Computed values

the Ti$_{4}$TaRu$_{5}$(101) surface (P4/mmm) (d$_{slab}$ = 12.0 Å) was studied in HISS (remark: doubtful), where its N(E) within ~0.2 eV of E$_{F}$ equals 0.294 states/eV per atom.